{"compound": "Y2IrIn(1 1 0) surface", "space_group": "P4/mmm", "system": "7.3 Å film", "method": "HSE06", "remark": "doubtful: it includes the strain energy of another functional's geometry", "surface energy σ [J m⁻²]": 1.11}
{"compound": "hexagonal tantalum diboride(10-11) surface", "system": "16.6 Å film", "method": "r²SCAN", "surface energy σ [J m⁻²]": 1.51}
{"compound": "TlHClBr", "space_group": "Cm", "system": "(010) surface, 12.5 Å film", "method": "PBEsol", "surface energy σ [J m⁻²]": 0.07}
{"compound": "TiIrGe(11-20) surface", "space_group": "P-6m2", "system": "10.6 Å film", "method": "WC", "remark": "doubtful: it includes the strain energy of another functional's geometry", "surface energy σ [J m⁻²]": 2.19}
{"compound": "LaAgAl4Ge2(10-10) surface", "space_group": "R-3m", "system": "4.9 Å film", "method": "LDA", "remark": "doubtful: it includes the strain energy of another functional's geometry", "surface energy σ [J m⁻²]": 1.25}
{"compound": "CaMg6Zn6", "space_group": "P6/mmm", "system": "(10-11) surface, 8.4 Å film", "method": "GAM", "remark": "doubtful: it includes the strain energy of another functional's geometry", "surface energy σ [J m⁻²]": 1.06}
{"compound": "Ba2LaRh", "space_group": "P4/nmm", "system": "(100) surface, 8.2 Å film", "method": "PBEsol", "surface energy σ [J m⁻²]": 0.63}
{"compound": "Sc2VC2", "space_group": "C2/c", "system": "(010) surface, 19.3 Å film", "method": "PET-MAD-S 1.6 (machine-learned potential)", "surface energy σ [J m⁻²]": 2.21}
{"compound": "MnRh2Ga(1 1 0) surface", "space_group": "Fm-3m", "system": "10.6 Å film", "method": "N12", "remark": "doubtful: it includes the strain energy of another functional's geometry", "surface energy σ [J m⁻²]": 2.15}
{"compound": "Rh2In2Sn(10-10) surface", "space_group": "P-3m1", "system": "11.5 Å film", "method": "r2SCAN+SOC", "remark": "doubtful: it includes the strain energy of another functional's geometry", "surface energy σ [J m⁻²]": 1.39}
{"compound": "GaAsO4 (gallium orthoarsenate)", "space_group": "C2221", "system": "(1 1 0) slab, 10.0 Å film", "method": "PBEsol+D3(BJ)", "remark": "doubtful: it includes the strain energy of another functional's geometry", "surface energy σ [J m⁻²]": 0.54}
{"compound": "Hf4SiP(1 0 1) surface", "space_group": "P4/mcc", "system": "4.0 Å film", "method": "BLYP", "remark": "doubtful: it includes the strain energy of another functional's geometry", "surface energy σ [J m⁻²]": 1.51}
{"compound": "Mg4Ag5Zn", "space_group": "P4/mmm", "system": "(110) surface, 6.9 Å film", "method": "r²SCAN", "surface energy σ [J m⁻²]": 0.92}
{"compound": "Au3Sn4(1 0 0) surface", "space_group": "C2/m", "system": "11.3 Å film", "method": "SevenNet-l3i5 (machine-learned potential)", "surface energy σ [J m⁻²]": 0.46}
{"compound": "CaPtGa2(0 0 1) surface", "space_group": "Cmcm", "system": "10.4 Å film", "method": "BEEF-vdW", "remark": "doubtful: it includes the strain energy of another functional's geometry", "surface energy σ [J m⁻²]": 0.94}
{"compound": "SrAg4Ge2(1 0 0) surface", "space_group": "Cmmm", "system": "4.4 Å film", "method": "PBEsol", "surface energy σ [J m⁻²]": 0.98}